Calculated properties

We ran MS-PBEl on a neutral C-on-N antisite defect in rhombohedral Nb6C3N (space group R3) (40-atom simulation cell) and found that its density of states within about 0.4 eV of the Fermi level is 0.433 states/eV per atom.
When a neutral Sr vacancy defect (14-fold site) in orthorhombic Sr5Ge2Sb (space group Fmmm) (32-atom simulation cell) is calculated with PBEsol, the density of states within about 0.4 eV of the Fermi level is 0.459 states/eV per atom.
We ran rVV10 on Sc3CF3 (space group R-3) and found that its density of states within about 0.4 eV of the Fermi level is 0.406 states/eV per atom, its shear modulus (Hill average) is 43.28 GPa, its Young's modulus (Hill average) is 108.1 GPa, its elastic constant C11 is 190.3 GPa, its elastic constant C12 is 65.54 GPa and its elastic constant C13 is 56.73 GPa.
We ran r2SCAN on trigonal TiCoGe (space group P31m) (remark: doubtful: it relaxed to a cell whose proportions differ from the given one's by over 8%) and found that its density of states within about 0.4 eV of the Fermi level is 0.593 states/eV per atom, its spin polarisation near the Fermi level is 15.73 % and its largest spin moment on one atom is 1.391 μB.
We ran BEEF-vdW on Cd substituting for Sn (5-fold site) in Ba2Ag4InSn3 (space group C222) (1 in 9) and found that its density of states within about 0.4 eV of the Fermi level is 0.510 states/eV per atom.
When a neutral Ca vacancy defect (16-fold site) in monoclinic Ca3Pt6B2Si (space group C2/m) (36-atom simulation cell) is calculated with r2SCAN, the density of states within about 0.4 eV of the Fermi level is 0.307 states/eV per atom.
When a Mn substitutional on W in tetragonal WMo5Al2 (space group P-4m2) (1 of 4 replaced) is calculated with PBEsol, the density of states within about 0.4 eV of the Fermi level is 0.470 states/eV per atom.
We ran LDA on hexagonal Mn3GeSn2 (space group P6/mmm) and found that its density of states within about 0.4 eV of the Fermi level is 0.875 states/eV per atom, its spin polarisation near the Fermi level is 4.33 % and its largest spin moment on one atom is 2.256 μB.
We ran r2SCAN+SOC on monoclinic Ti3WGe4Si4 (space group P2) and found that its density of states within about 0.4 eV of the Fermi level is 0.358 states/eV per atom.
When Pd substituting for Au in Mg4AuZn3 (space group R-3m) (1 in 4) is calculated with HSE06, the density of states within about 0.4 eV of the Fermi level is 0.271 states/eV per atom.
When Zr substituting for Ca in CaPd6Bi (space group P4/mmm) (1 in 4) is calculated with vdW-DF, the density of states within about 0.4 eV of the Fermi level is 0.395 states/eV per atom.
We ran PBEsol on a neutral Pd-on-Zn antisite defect (next to 4 Pd and 4 Zn) in cubic TiPdZn2 (space group F-43m) (32-atom simulation cell) and found that its density of states within about 0.4 eV of the Fermi level is 0.555 states/eV per atom.
When Mg6ZnGa (space group C2/m) is calculated with PBEsol, the density of states within about 0.4 eV of the Fermi level is 0.391 states/eV per atom.
When a neutral Sb-on-Ge antisite defect in cubic Au4GeSb3 (space group Pm-3m) (32-atom simulation cell) is calculated with LAK, the density of states within about 0.4 eV of the Fermi level is 0.434 states/eV per atom.
We ran r2SCAN-L on Ba2SrAu (space group P4/mmm) and found that its density of states within about 0.4 eV of the Fermi level is 1.064 states/eV per atom.
When SrSi2 (space group R-3m) is calculated with r2SCAN, the density of states within about 0.4 eV of the Fermi level is 0.153 states/eV per atom.